Simulation summary

The (101) face of yttrium titanium oxysulfide (Y$_{2}$Ti$_{2}$O$_{5}$S$_{2}$) (I4/mmm) (11.1 Å film) was studied in EV93, where its electron affinity (EA) equals 3.18 eV.